First-principles data

* decomposition of adsorbed CH3C(C)C(C)CH to adsorbed CH3CC and adsorbed CHCC on the Ru(10-11) surface: harmonic transition-state theory on r2SCAN+rVV10//rev-vdW-DF2 (remark: the same calculation in rev-vdW-DF2 missed its lab check on barriers) log10 of the forward rate constant in s⁻¹ (200 °C) 4.9, log10 of the forward rate constant in s⁻¹ (300 °C) 6.4, log10 of the forward rate constant in s⁻¹ (400 °C) 7.5, log10 of the backward rate constant in s⁻¹ (300 °C, per site at unit coverages) 1.2
* the reaction CH2CHC(C)O* + O* → CHCHC(C)O* + OH* on Mo(321): harmonic transition-state theory on rev-vdW-DF2 (remark: this method missed its lab check on barriers) log10 of the forward rate constant in s⁻¹ (200 °C, per site at unit coverages) 1.8, log10 of the forward rate constant in s⁻¹ (300 °C, per site at unit coverages) 3.7, log10 of the forward rate constant in s⁻¹ (400 °C, per site at unit coverages) 5.0, log10 of the backward rate constant in s⁻¹ (300 °C, per site at unit coverages) 4.8